Calculated properties

Al$_4$NP$_2$Sb (Ima2, no. 46) by AM05 => electronic DOS in a window of about ±0.4 eV centered on the Fermi energy 0.226 states/eV per atom
Sn$_2$Pb$_7$Si (Cm, no. 8), at 2 GPa by DFT-r2SCAN => electronic DOS in a window of about ±0.2 eV centered on the Fermi energy 0.174 states/eV per atom
tetragonal Rb2NaLaF6 (I4/m) by PET-MAD-S 1.6 (machine-learned potential) (remark: without LO-TO splitting) => highest phonon wavenumber at q = 0 (without LO–TO splitting) 451 1/cm
SrCa4Mg (P4/mmm) by MACE-MPA-0 (machine-learned potential) => compression modulus 19 GPa
FeIr2Ga3 (P4/mmm) by DFT-r2SCAN => electronic DOS in a window of about ±0.2 eV centered on the Fermi energy 0.250 states/eV per atom, G$_{VRH}$ 105.9 GPa, Young's modulus E in the Hill approximation 275.9 GPa, second-order elastic constant C$_{11}$ 377.0 GPa, second-order elastic constant C$_{12}$ 157.2 GPa, second-order elastic constant C$_{13}$ 164.4 GPa
zinc-blende GaN (F-43m), +1.6% uniaxial strain along [110] by mTASK => hole effective mass m$_h$* harmonically averaged over directions 0.389 m0; vs experiment: unstrained GaN (hexagonal, P63mc): hole mass = 0.6 m_e (298 K)
Ru$_3$Co$_2$Rh$_3$ (Pmm2, no. 25), at 5 GPa by DFT-PBEsol => electronic DOS in a window of about ±0.2 eV centered on the Fermi energy 1.219 states/eV per atom, spin polarization P close to the Fermi level 2.76 %, largest atomic spin magnetic moment 1.172 Bohr magnetons
Lu$_4$CO$_3$ (Cmmm, no. 65), -1.5% equibiaxial strain in (001) by DFT-r2SCAN (remark: doubtful) => E$_{strained}$ − E$_{unstrained}$ 7.556 meV atom⁻¹
ordered GaTe$_{0.25}$Se$_{0.75}$ (P6$_3$mc, no. 186) by rev-vdW-DF2 => average volume per atom 26.3 Å^3/atom
In$_2$Al$_4$As$_3$Sb$_3$ (P3m1, no. 156) by DFT-PBEsol => computed electronic band gap 0.00 eV
CrIr$_2$Te$_4$ (C2/m, no. 12) by PET-OMat-S (machine-learned potential) => ΔE$_f$ -0.18 eV/atom
rock-salt ZnO (Fm-3m), -1% uniaxial strain along [111] by PBEsol+D3(BJ) => E$_{strained}$ − E$_{unstrained}$ 0.693 meV atom⁻¹, axial stress under uniaxial loading (tensile positive) -2.208 GPa
TiPd$_2$Co (P4/mmm, no. 123), with the lattice vectors of HfPd$_2$Co by SCAN+rVV10 (remark: doubtful) => magnetization M 0.21 μB per atom
Ca$_2$La$_2$CuAgO$_8$ (Amm2, no. 38) by DFT-r2SCAN => average volume per atom 13.3 Å^3/atom
CdHg4Se3STe (C2221) by HSEsol => average volume per atom 28.6 Å^3/atom
perovskite LaTiO$_3$ (Pnma, no. 62), +6.75% shear, axes [010] and [001] by DFT-PBEsol => electronic DOS in a window of about ±0.4 eV centered on the Fermi energy 0.442 states/eV per atom, E$_{strained}$ − E$_{unstrained}$ 12.37 meV atom⁻¹, τ 4.944 GPa
ordered Zr$_{0.75}$Ti$_{0.25}$As (P3m1, no. 156), at 7.5 GPa by optB88-vdW => computed electronic band gap 0.00 eV
CaYCu$_4$ (F-43m, no. 216) by DFT-r2SCAN => compression modulus 81 GPa
C8H18N2Te4 (C2/m), at 2 GPa by rev-vdW-DF2 => average electron effective mass 1.07 m0
Ta$_3$W$_3$Mo$_2$ (Immm, no. 71), +2.4% [001] uniaxial strain by DFT-HSE06 => electronic DOS in a window of about ±0.2 eV centered on the Fermi energy 0.440 states/eV per atom, E$_{strained}$ − E$_{unstrained}$ 8.132 meV atom⁻¹, axial stress under uniaxial loading (tensile positive) 6.654 GPa
Fe$_2$PtAl$_3$ (P4/mmm, no. 123) by PET-OMat-S (machine-learned potential) => ΔE$_f$ -0.57 eV/atom
In2AlSb3 (Imm2) by DFT-PBEsol => average volume per atom 32.7 Å^3/atom
Te$_2$Se (R3m, no. 160), (0001)-plane biaxial strain: +2.4%, cell clamped out of plane by M05-2X => computed electronic band gap 2.35 eV
CaIn$_2$SiO$_6$ (Cc, no. 9), -3.6% equibiaxial strain in (001) by DFT-HSE06 => computed minimum direct energy gap 3.957 eV
Fe$_3$CoPt$_2$ (P2/m, no. 10) by DFT-PBEsol => smallest first-neighbour distance of platinum 2.592 Å, longest Pt bond length in the first coordination shell 3.007 Å
Ti$_2$Mn$_3$Al (Cmmm, no. 65) by DFT-PBEsol => electronic DOS in a window of about ±0.2 eV centered on the Fermi energy 0.815 states/eV per atom, spin polarization P close to the Fermi level -57.71 %, largest atomic spin magnetic moment 1.477 Bohr magnetons
HgMoIr$_2$ (P4/mmm, no. 123) by DFT (LDA) => electronic DOS in a window of about ±0.2 eV centered on the Fermi energy 0.561 states/eV per atom, average v$_F$ 6.071 10⁵ m/s
MgCdHg$_4$Se$_2$Te$_4$ (C2, no. 5) by MACE-MPA-0+D3(BJ) (machine-learned potential) (remark: doubtful: it relaxed to a cell whose proportions differ from the given one's by over 8%) => average volume per atom 28.9 Å^3/atom
TaSe2 (R-3m) by r2SCAN+D3(BJ) => electronic DOS in a window of about ±0.2 eV centered on the Fermi energy 0.533 states/eV per atom, average v$_F$ 5.038 10⁵ m/s
TaAu (P4/mmm, no. 123) by DFT-PBEsol => average volume per atom 17.0 Å^3/atom
FeNi (Pmma, no. 51), with the lattice vectors of FePd by WC => electronic DOS in a window of about ±0.2 eV centered on the Fermi energy 1.053 states/eV per atom, average v$_F$ 2.672 10⁵ m/s, spin polarization P close to the Fermi level -65.88 %, largest atomic spin magnetic moment 2.954 Bohr magnetons; vs experiment: unstrained Fe0.5Ni0.5 (alloy, Fm-3m): ordered moment = 2.54 μB (single crystal, for Fe, 300 K, disordered, neutron scattering)
CsTlNaYCl$_6$ (F-43m, no. 216) by DFT-PBEsol (remark: doubtful) => hole effective mass m$_h$* harmonically averaged over directions 1.760 m0